* H/Ge(111) at a coverage of one H on every top-layer Ge atom, etch step (*Ge)3GeF + HF(g) + HF(g) → (*Ge)2GeF2 + *GeH + HF(g) (HF breaking the Ge-Ge back bond, with a second HF as the proton's relay), A$_{cell}$ = 1.25 nm²: HSE06-D3(BJ)//r2SCAN+rVV10 (remark: its k-points omit Γ, so the gap may be too wide) lowest unoccupied level of the slab (after the step, with any gaseous product gone, relative to vacuum) -3.50 eV
* H/Si(111) at a coverage of one H on every top-layer Si atom, etch step (*Si)SiH(OH)2 + HCl(g) → *SiH + SiHCl(OH)2(g) (HCl breaking the last Si-Si back bond), A$_{cell}$ = 1.15 nm²: HSE06-D3(BJ)//r2SCAN+rVV10 (remark: its k-points omit Γ, so the gap may be too wide) lowest unoccupied level of the slab (after the step, with any gaseous product gone, relative to vacuum) -3.43 eV
* hydroxylated α-cristobalite SiO$_{2}$(101) (4.9 OH/nm², single silanols), etch step (*O)2(*S)SiF + HF(g) + HF(g) → (*O)2SiF2 + *SH + HF(g) (HF breaking the Si-S back bond, with a second HF as the proton's relay; S in place of one of the site's O neighbours), A$_{cell}$ = 1.63 nm²: HSE06-D3(BJ)//r2SCAN+rVV10 lowest unoccupied level of the slab (after the step, with any gaseous product gone, relative to vacuum) -1.35 eV
* SiC (4H polytype, (0001) surface, each top Si singly H-terminated), etch step (*C)3SiH + CF3(g) → (*C)3Si• + CHF3(g) (CF3• taking H), A$_{cell}$ = 0.98 nm²: HSE06-D3(BJ)//r2SCAN+rVV10 (remark: on the hexagonally stacked one of this polytype's two terraces) lowest unoccupied level of the slab (after the step, with any gaseous product gone, relative to vacuum) -3.42 eV